Computed values

[r2SCAN with half a core hole] a-Ga-Zn-O (cation ratio Ga:Zn = 1:2), mean spectrum of 8 random O atoms, quenched structure 5, no defects, broadening of 1 eV, energy axis shifted so the ZnO peak matches experiment (remark: not checked against measurements; a learned potential made the glass): maximum cross section σ_max of the sole O K-edge absorption peak = 1.10 Mb
[LAK with a full core hole on r2SCAN geometries] a-In-Ga-O (cation ratio In:Ga = 1:5), O atom (neighbours Ga at 1.86 Å (which has 4 O), Ga at 1.87 Å (5 O), In at 2.05 Å (5 O); 3.35 Å from the defect) at an O vacancy (charge 0; the missing O was bonded to 1 In and 2 Ga; nearest metals Ga at 1.3 Å, Ga at 1.4 Å, In at 2.6 Å, Ga at 3.3 Å and In at 3.7 Å), 1 eV broadening applied, energy calibrant: measured ZnO peak (remark: not checked against measurements; a learned potential made the glass): cross section at the 1st of 3 maxima in the O K-edge NEXAFS spectrum = 0.87 Mb, O K-edge XAS peak cross-section (peak 2 of 3) = 0.93 Mb, O K-edge XANES intensity at the top of peak 3 of 3 (as a cross section) = 0.87 Mb
[r2SCAN with a full core hole] a-In-Ga-O (cation ratio In:Ga = 1:1), O atom (neighbours Ga at 1.83 Å (which has 4 O), Ga at 1.90 Å (4 O), In at 2.13 Å (6 O)), quenched structure 6, no defects, broadening of 1 eV, energy axis shifted so the ZnO peak matches experiment (remark: not checked against measurements; a learned potential made the glass): cross section at the 1st of 3 maxima in the O K-edge NEXAFS spectrum = 1.06 Mb, O K-edge XAS peak cross-section (peak 2 of 3) = 0.99 Mb, O K-edge XANES intensity at the top of peak 3 of 3 (as a cross section) = 0.46 Mb
[LAK with a full core hole on r2SCAN geometries] low-density a-InGaZnO4 (ρ = 4.75 g/cm³), mean spectrum of 8 random O atoms, quenched structure 7, no defects, broadening of 1 eV, energy axis shifted so the ZnO peak matches experiment (remark: not checked against measurements; a learned potential made the glass): maximum cross section σ_max of the sole O K-edge absorption peak = 0.96 Mb
[r2SCAN with a full core hole] a-Ga-Zn-O (cation ratio Ga:Zn = 5:1), O atom (neighbours Ga at 1.82 Å (which has 4 O), Ga at 1.88 Å (4 O), Zn at 1.99 Å (4 O)), quenched structure 3, no defects, broadening of 1 eV, energy axis shifted so the ZnO peak matches experiment (remark: not checked against measurements; a learned potential made the glass): cross section at the 1st of 4 maxima in the O K-edge NEXAFS spectrum = 1.28 Mb, O K-edge XAS peak cross-section (peak 2 of 4) = 0.99 Mb, O K-edge XANES intensity at the top of peak 3 of 4 (as a cross section) = 0.50 Mb, O K-edge XAS intensity at the top of peak 4 of 4 (as a cross section) = 0.43 Mb
[LAK with a full core hole on r2SCAN geometries] a-Ga-Zn-O (cation ratio Ga:Zn = 1:1), O atom (neighbours Ga at 1.85 Å (which has 4 O), Ga at 1.94 Å (5 O), Ga at 2.01 Å (5 O)), quenched structure 2, no defects, broadening of 1 eV, energy axis shifted so the ZnO peak matches experiment (remark: not checked against measurements; a learned potential made the glass): cross section at the 1st of 4 maxima in the O K-edge NEXAFS spectrum = 1.23 Mb, O K-edge XAS peak cross-section (peak 2 of 4) = 0.76 Mb, O K-edge XANES intensity at the top of peak 3 of 4 (as a cross section) = 0.64 Mb, O K-edge XAS intensity at the top of peak 4 of 4 (as a cross section) = 0.64 Mb
[r2SCAN with half a core hole] amorphous Ga-Zn oxide (Ga:Zn = 1:5), O atom (neighbours Ga at 1.84 Å (which has 4 O), Zn at 1.90 Å (3 O), Zn at 1.95 Å (4 O); 2.86 Å from the defect) at an O vacancy (charge 0; the missing O was bonded to 4 Zn; nearest metals Zn at 1.6 Å, Zn at 1.7 Å, Zn at 1.7 Å, Zn at 2.0 Å and Zn at 3.1 Å), 1 eV broadening, energy scale calibrated to ZnO's measured peak (remark: not checked against measurements; a learned potential made the glass): cross section at the 1st of 3 maxima in the O K-edge NEXAFS spectrum = 1.02 Mb, O K-edge XAS peak cross-section (peak 2 of 3) = 0.93 Mb, O K-edge XANES intensity at the top of peak 3 of 3 (as a cross section) = 0.65 Mb
[r2SCAN with half a core hole] a-In–Ga–Zn–O with cation ratio In:Ga:Zn = 5:1:6, O atom (neighbours Zn at 1.96 Å (which has 4 O), In at 2.13 Å (5 O), In at 2.17 Å (6 O), In at 2.22 Å (5 O)), quenched structure 7, no defects, broadening of 1 eV, energy axis shifted so the ZnO peak matches experiment (remark: not checked against measurements; a learned potential made the glass): cross section at the 1st of 3 maxima in the O K-edge NEXAFS spectrum = 1.27 Mb, O K-edge XAS peak cross-section (peak 2 of 3) = 0.75 Mb, O K-edge XANES intensity at the top of peak 3 of 3 (as a cross section) = 0.71 Mb
[r2SCAN with a full core hole] a-In–Ga–Zn–O with cation ratio In:Ga:Zn = 1:1:4, O atom (neighbours Ga at 1.90 Å (which has 4 O), Ga at 1.93 Å (4 O), Zn at 2.04 Å (4 O), In at 2.33 Å (5 O); 3.16 Å from the defect) at an O vacancy (charge 0; the missing O was bonded to 2 In and 2 Zn; nearest metals In at 1.5 Å, Zn at 1.8 Å, Zn at 2.2 Å, Ga at 3.0 Å and In at 3.1 Å), 1 eV broadening applied, energy calibrant: measured ZnO peak (remark: not checked against measurements; a learned potential made the glass): cross section at the 1st of 2 maxima in the O K-edge NEXAFS spectrum = 1.15 Mb, O K-edge XAS peak cross-section (peak 2 of 2) = 0.86 Mb
[r2SCAN with a full core hole] a-In-Zn-O (cation ratio In:Zn = 1:2), O atom (neighbours Zn at 1.98 Å (which has 4 O), Zn at 1.99 Å (4 O), Zn at 2.00 Å (4 O), In at 2.08 Å (5 O); 2.38 Å from the defect) at an O vacancy (charge +2; the missing O was bonded to 2 In and 2 Zn; nearest metals In at 2.4 Å, Zn at 2.5 Å, Zn at 2.7 Å, In at 2.8 Å and Zn at 2.9 Å), 1 eV broadening applied, energy calibrant: measured ZnO peak (remark: not checked against measurements; a learned potential made the glass; includes a lasting rearrangement of the glass): cross section at the 1st of 5 maxima in the O K-edge NEXAFS spectrum = 0.83 Mb, O K-edge XAS peak cross-section (peak 2 of 5) = 0.80 Mb, O K-edge XANES intensity at the top of peak 3 of 5 (as a cross section) = 0.76 Mb, O K-edge XAS intensity at the top of peak 4 of 5 (as a cross section) = 0.43 Mb, O K-edge XAS intensity at the top of peak 5 of 5 (as a cross section) = 0.51 Mb
[LAK with a full core hole on r2SCAN geometries] a-In-Zn-O (cation ratio In:Zn = 1:5), O atom (neighbours Zn at 1.96 Å (which has 4 O), Zn at 2.00 Å (4 O), Zn at 2.12 Å (4 O), In at 2.24 Å (6 O)), quenched structure 6, no defects, broadening of 1 eV, energy axis shifted so the ZnO peak matches experiment (remark: not checked against measurements; a learned potential made the glass): cross section at the 1st of 2 maxima in the O K-edge NEXAFS spectrum = 0.81 Mb, O K-edge XAS peak cross-section (peak 2 of 2) = 0.96 Mb
[LAK with a full core hole on r2SCAN geometries] a-Ga-Zn-O (cation ratio Ga:Zn = 2:1), O atom (neighbours Ga at 1.79 Å (which has 4 O), Zn at 1.90 Å (4 O), Ga at 1.96 Å (5 O)), quenched structure 1, no defects, broadening of 1 eV, energy axis shifted so the ZnO peak matches experiment (remark: not checked against measurements; a learned potential made the glass): cross section at the 1st of 4 maxima in the O K-edge NEXAFS spectrum = 0.99 Mb, O K-edge XAS peak cross-section (peak 2 of 4) = 0.76 Mb, O K-edge XANES intensity at the top of peak 3 of 4 (as a cross section) = 0.80 Mb, O K-edge XAS intensity at the top of peak 4 of 4 (as a cross section) = 0.59 Mb
[LAK with a full core hole on r2SCAN geometries] a-In-Ga-O (cation ratio In:Ga = 2:1), O atom (neighbours Ga at 1.91 Å (which has 5 O), In at 2.06 Å (6 O), In at 2.14 Å (6 O)), quenched structure 7, no defects, broadening of 1 eV, energy axis shifted so the ZnO peak matches experiment (remark: not checked against measurements; a learned potential made the glass): cross section at the 1st of 3 maxima in the O K-edge NEXAFS spectrum = 1.06 Mb, O K-edge XAS peak cross-section (peak 2 of 3) = 0.65 Mb, O K-edge XANES intensity at the top of peak 3 of 3 (as a cross section) = 0.66 Mb
[r2SCAN with half a core hole] a-In–Ga–Zn–O with cation ratio In:Ga:Zn = 3:2:1, O atom (neighbours In at 2.13 Å (which has 5 O), In at 2.16 Å (6 O), In at 2.21 Å (6 O), In at 2.35 Å (5 O)), quenched structure 4, no defects, broadening of 1 eV, energy axis shifted so the ZnO peak matches experiment (remark: not checked against measurements; a learned potential made the glass): cross section at the 1st of 4 maxima in the O K-edge NEXAFS spectrum = 1.27 Mb, O K-edge XAS peak cross-section (peak 2 of 4) = 0.82 Mb, O K-edge XANES intensity at the top of peak 3 of 4 (as a cross section) = 0.84 Mb, O K-edge XAS intensity at the top of peak 4 of 4 (as a cross section) = 0.79 Mb
[r2SCAN with a full core hole] a-In–Ga–Zn–O with cation ratio In:Ga:Zn = 1:3:2, O atom (neighbours Ga at 1.82 Å (which has 4 O), Ga at 1.92 Å (4 O), Zn at 1.99 Å (4 O)), quenched structure 5, no defects, broadening of 1 eV, energy axis shifted so the ZnO peak matches experiment (remark: not checked against measurements; a learned potential made the glass): cross section at the 1st of 3 maxima in the O K-edge NEXAFS spectrum = 1.11 Mb, O K-edge XAS peak cross-section (peak 2 of 3) = 0.87 Mb, O K-edge XANES intensity at the top of peak 3 of 3 (as a cross section) = 0.57 Mb
[r2SCAN with a full core hole] a-In-Zn-O (cation ratio In:Zn = 1:1), O atom (neighbours Zn at 2.02 Å (which has 5 O), In at 2.17 Å (5 O), In at 2.18 Å (5 O), Zn at 2.29 Å (4 O); 2.66 Å from the defect) at an O vacancy (charge 0; the missing O was bonded to 2 In and 2 Zn; nearest metals In at 1.7 Å, In at 2.0 Å, Zn at 2.1 Å, Zn at 2.5 Å and In at 3.6 Å), 1 eV broadening applied, energy calibrant: measured ZnO peak (remark: not checked against measurements; a learned potential made the glass): cross section at the 1st of 2 maxima in the O K-edge NEXAFS spectrum = 0.99 Mb, O K-edge XAS peak cross-section (peak 2 of 2) = 0.79 Mb
[LAK with a full core hole on r2SCAN geometries] a-In–Ga–Zn–O with cation ratio In:Ga:Zn = 1:1:2, O atom (neighbours Ga at 1.90 Å (which has 4 O), Zn at 1.94 Å (4 O), Ga at 2.06 Å (5 O), In at 2.41 Å (5 O)), quenched structure 8, no defects, broadening of 1 eV, energy axis shifted so the ZnO peak matches experiment (remark: not checked against measurements; a learned potential made the glass): cross section at the 1st of 3 maxima in the O K-edge NEXAFS spectrum = 1.22 Mb, O K-edge XAS peak cross-section (peak 2 of 3) = 0.83 Mb, O K-edge XANES intensity at the top of peak 3 of 3 (as a cross section) = 0.34 Mb
[LAK with a full core hole on r2SCAN geometries] a-In–Ga–Zn–O with cation ratio In:Ga:Zn = 1:4:1, O atom (neighbours Ga at 1.89 Å (which has 5 O), Zn at 1.96 Å (4 O), In at 2.07 Å (5 O)), quenched structure 3, no defects, broadening of 1 eV, energy axis shifted so the ZnO peak matches experiment (remark: not checked against measurements; a learned potential made the glass): cross section at the 1st of 3 maxima in the O K-edge NEXAFS spectrum = 1.06 Mb, O K-edge XAS peak cross-section (peak 2 of 3) = 0.59 Mb, O K-edge XANES intensity at the top of peak 3 of 3 (as a cross section) = 0.57 Mb
[LAK with a full core hole on r2SCAN geometries] a-In–Ga–Zn–O with cation ratio In:Ga:Zn = 2:3:1, O atom (neighbours Zn at 1.88 Å (which has 4 O), In at 2.07 Å (5 O), In at 2.09 Å (6 O)), quenched structure 4, no defects, broadening of 1 eV, energy axis shifted so the ZnO peak matches experiment (remark: not checked against measurements; a learned potential made the glass): cross section at the 1st of 4 maxima in the O K-edge NEXAFS spectrum = 1.03 Mb, O K-edge XAS peak cross-section (peak 2 of 4) = 0.58 Mb, O K-edge XANES intensity at the top of peak 3 of 4 (as a cross section) = 0.58 Mb, O K-edge XAS intensity at the top of peak 4 of 4 (as a cross section) = 0.46 Mb
[r2SCAN with a full core hole] amorphous In-Ga-Zn oxide (In:Ga:Zn = 1:3:6), O atom (neighbours Zn at 1.90 Å (which has 4 O), Zn at 1.92 Å (4 O), Zn at 1.96 Å (4 O), Zn at 2.34 Å (4 O); 2.35 Å from the defect) at an O vacancy (charge 0; the missing O was bonded to 1 Ga and 3 Zn; nearest metals Zn at 1.5 Å, Ga at 1.6 Å, Zn at 2.0 Å, Zn at 2.7 Å and Zn at 3.5 Å), 1 eV broadening, energy scale calibrated to ZnO's measured peak (remark: not checked against measurements; a learned potential made the glass): cross section at the 1st of 3 maxima in the O K-edge NEXAFS spectrum = 1.08 Mb, O K-edge XAS peak cross-section (peak 2 of 3) = 0.74 Mb, O K-edge XANES intensity at the top of peak 3 of 3 (as a cross section) = 0.50 Mb
[r2SCAN with a full core hole] a-In–Ga–Zn–O with cation ratio In:Ga:Zn = 2:1:1, O atom (neighbours Ga at 1.83 Å (which has 4 O), Zn at 2.05 Å (4 O), In at 2.10 Å (6 O), Ga at 2.25 Å (5 O)), quenched structure 6, no defects, broadening of 1 eV, energy axis shifted so the ZnO peak matches experiment (remark: not checked against measurements; a learned potential made the glass): cross section at the 1st of 2 maxima in the O K-edge NEXAFS spectrum = 1.06 Mb, O K-edge XAS peak cross-section (peak 2 of 2) = 0.99 Mb
[r2SCAN with a full core hole] a-In–Ga–Zn–O with cation ratio In:Ga:Zn = 10:1:1, O atom (neighbours Ga at 1.91 Å (which has 4 O), In at 2.11 Å (5 O), In at 2.26 Å (6 O), In at 2.30 Å (6 O)), quenched structure 6, no defects, broadening of 1 eV, energy axis shifted so the ZnO peak matches experiment (remark: not checked against measurements; a learned potential made the glass): cross section at the 1st of 2 maxima in the O K-edge NEXAFS spectrum = 1.35 Mb, O K-edge XAS peak cross-section (peak 2 of 2) = 0.79 Mb
[r2SCAN with a full core hole] a-In-Zn-O (cation ratio In:Zn = 2:1), O atom (of a hydroxyl; neighbours In at 2.07 Å (which has 5 O), In at 2.15 Å (6 O); H at 0.989 Å; 0.99 Å from the defect) at interstitial H (charge +1; as a hydroxyl; nearest metals Zn at 2.4 Å, In at 2.6 Å, In at 2.7 Å, In at 2.7 Å and Zn at 3.0 Å), 1 eV broadening applied, energy calibrant: measured ZnO peak (remark: not checked against measurements; a learned potential made the glass; includes a lasting rearrangement of the glass): cross section at the 1st of 2 maxima in the O K-edge NEXAFS spectrum = 0.91 Mb, O K-edge XAS peak cross-section (peak 2 of 2) = 1.33 Mb
[r2SCAN with a full core hole] a-In–Ga–Zn–O with cation ratio In:Ga:Zn = 2:1:3, O atom (neighbours Zn at 2.04 Å (which has 5 O), In at 2.07 Å (4 O), In at 2.12 Å (5 O), Zn at 2.14 Å (5 O); 2.73 Å from the defect) at an O vacancy (charge 0; the missing O was bonded to 2 In and 1 Zn; nearest metals In at 1.7 Å, In at 2.2 Å, Zn at 2.4 Å, In at 3.0 Å and In at 3.1 Å), 1 eV broadening applied, energy calibrant: measured ZnO peak (remark: not checked against measurements; a learned potential made the glass): cross section at the 1st of 3 maxima in the O K-edge NEXAFS spectrum = 0.82 Mb, O K-edge XAS peak cross-section (peak 2 of 3) = 0.74 Mb, O K-edge XANES intensity at the top of peak 3 of 3 (as a cross section) = 0.51 Mb